Calculated properties

## ilmenite-type TiSnO3 in R-3, two-dimensional structure, 2-layer stack
HSE06 results
conduction band minimum below the vacuum level: 2.89 eV

## In2Ba3Sb4 in C2/m
AM05 results
computed band-gap energy: 0.00 eV